Simulation summary

compound; system; functional; remark; result
gas-phase oxidative addition Ir(EtCp) + SiH2Cl2 → Ir(SiH2Cl)(EtCp)Cl; -; ωB97M-V//ωB97X-D3(BJ); "this method missed its lab check on transition metals' reaction enthalpies; strong spin-orbit coupling is left out"; "ΔH_rxn at 298 K -316.7 kJ/mol; reaction free energy ΔG at 100 °C and 1 bar -243.6 kJ/mol; reaction free energy ΔG at 200 °C and 1 bar -223.0 kJ/mol; reaction free energy ΔG at 300 °C and 1 bar -202.3 kJ/mol; reaction free energy ΔG at 400 °C and 1 bar -181.7 kJ/mol"
gas-phase abstraction Rh(Me-amd)(CO)2 + H → Rh(CH3NC(CH2)NCH3)(CO)2 + H2; Me-amd: N,N'-dimethylacetamidinate; PBE0-D3(BJ)//ωB97X-D3(BJ); the same calculation in ωB97M-V missed its lab check on transition metals' reaction enthalpies; ΔH_rxn at 298 K -27.6 kJ/mol
gas-phase reaction SiH3N(C(CH3)(NCH(CH3)2))(CH(CH3)2) → SiH3N(C(CH3)(NCHCH3))(CH(CH3)2) + CH3; -; r2SCAN-D4//PBE0-D3(BJ); not checked against measurements; enthalpy of reaction at 298 K 273.7 kJ/mol
gas-phase reaction In(iPr-amd) + H2O → In(OH) + HiPr-amd; iPr-amd: N,N'-diisopropylacetamidinato; PBE0-D3(BJ); not checked against measurements; "enthalpy of reaction at 298 K 19.1 kJ/mol; ΔrS(298 K, 1 bar) 23 J/(mol K)"